Calculated properties

ZnCd3Se2Te2 (#160) / DFT-HSE06 / calculated energy gap: 1.09 eV